Calculated properties

Calculations on a Zn atom (neighbours O at 1.89, 1.98 and 2.02 Å; H at 1.69 Å; nearest metal In at 2.88 Å; 1.69 Å from the defect) at interstitial H (charge -1; as H on metal; nearest metals Zn at 1.7 Å, In at 2.0 Å, Zn at 2.5 Å, Zn at 3.2 Å and In at 3.3 Å) in amorphous In-Zn oxide (In:Zn = 5:1) with HSE06 ΔSCF on r²SCAN geometries (remark: not checked against measurements; a learned potential made the glass; usually not the lowest form at this charge; without the cell's charged background, about 0.2 eV higher per unit of positive charge) yield a zinc 2p core-level binding energy minus its mean value in the film without defects of -0.24 eV.